DFT results

* oxygen vacancy in an Pt(111)/m-HfO$_2$(010)/Pt(111) electrode stack, within the monoclinic HfO$_2$ layer, d = 9.7 Å from the electrode's outermost plane, interface 2, 3 Hf neighbours, 9.4×10¹³ cm^-2: r2SCAN (remark: one site in one model) defect charge state q at the Fermi level of the electrode 2 e, defect-induced gain in Bader electrons of the electrode 0.80, shortest Hf···Hf distance across the vacancy site 3.64 angstrom
* La on Al's site in a stack of amorphous Al$_2$O$_3$ between Mo(110) electrodes, in a-Al$_2$O$_3$, 8.5 Å from the outermost atomic plane of the electrode at interface 1, coordinated by 4 O, 8.9×10¹³ cm⁻²: HSE06 (remark: one site in one model) defect charge state q at the Fermi level of the electrode 0.00 e, defect-induced gain in Bader electrons of the electrode 0.14, distance from the La atom to its nearest bonded neighbour, O 2.24 angstrom, atoms-in-molecules (AIM) net charge on the lanthanum atom 2.26 e